Calculated properties

We ran the study of doping limits (r2SCAN+rVV10, against HSE06's band edges) on In5AuSe8 (P-42m, No. 111) and found that its p-type Fermi-level pinning energy above the valence-band maximum is 0.60 eV. We ran r2SCAN+rVV10 on NaSiO4H3 (P2_13, No. 198) and found that its formation enthalpy is -1.87 eV per atom. We ran r2SCAN meta-GGA on CuAgLu2S4 (P3m1, No. 156) and found that its magnetic moment per atom is 0.00 Bohr magnetons per atom. We ran r2SCAN meta-GGA on Ac4GeSe3 (I4/mmm) and found that its formation enthalpy is -1.93 eV per atom. We ran r2SCAN meta-GGA on V7Si16 (F222, No. 22) and found that its density is 4.50 g/cm³, its energy above the convex hull of competing phases is 71 meV per atom, its E_coh per atom is 5.02 eV per atom and its DOS at the Fermi level is 0.48 per eV per atom. We ran r2SCAN+rVV10 on Th2Y2CaSe8 (R-3m, No. 166) and found that its rigidity modulus is 15 GPa and its Young's modulus E is 39 GPa. We ran r2SCAN meta-GGA on CuZnS2 (I-42d) and found that its density is 4.36 g/cm³, its energy above the convex hull of competing phases is 66 meV per atom, its E_coh per atom is 3.39 eV per atom and its DOS at the Fermi level is 0.74 per eV per atom. When Ni16Nb6Ge3As4 (I4/mmm, No. 139) is calculated with r2SCAN meta-GGA, the theoretical band gap is 0.00 eV. When In2Ge2TeSe (R3m, No. 160) is calculated with the study of doping limits (r2SCAN+rVV10, against HSE06's band edges), the p-type Fermi-level pinning energy above the valence-band maximum is -0.53 eV and the CBM energy minus n-type Fermi-level pinning energy is -0.68 eV. We ran HSE06 hybrid DFT on CdPbBr4 (P2_12_12_1, No. 19) and found that its theoretical band gap is 3.80 eV. We ran r2SCAN meta-GGA on Ca2MgScAlSiO8 (P21/m) and found that its bulk elastic modulus is 115 GPa. When chalcopyrite zinc germanium diarsenide (I-42d, No. 122) is calculated with G0W0 with spin-orbit coupling, the theoretical band gap is 0.95 eV. As measured, it has a band gap of 1.15 eV (chalcopyrite, at Γ). When GaOsW2 (P4/nmm, No. 129) is calculated with r2SCAN meta-GGA, the density is 17.38 g/cm³, the energy above the convex hull of competing phases is 143 meV per atom, the E_coh per atom is 6.69 eV per atom and the DOS at the Fermi level is 0.76 per eV per atom. We ran r2SCAN meta-GGA on Li4Sr3CaGa3AlN8 (Pm) and found that its V/N is 12.6 Å^3/atom. When the Bi12Ir4Ba(310) surface (Im-3, No. 204) is calculated with r2SCAN meta-GGA, the surface energy γ is 0.72 J m⁻². When BiBa2LiTe (P6_3/mmc, No. 194) is calculated with r2SCAN+rVV10, the formation enthalpy is -1.46 eV per atom.